Ti$_{3}$BN (Cmcm); DFT (PBEsol); volume 11 Å³/atom
RhPt$_{2}$(111) surface (Cmcm); r2SCAN+rVV10; work function 5.2 eV
T2-MgAl$_{2}$C$_{2}$(0001) surface; r2SCAN meta-GGA; ionization potential 4.0 eV
K$_{8}$OSe$_{3}$ (I4/mmm); SCAN; volume 33 Å³/atom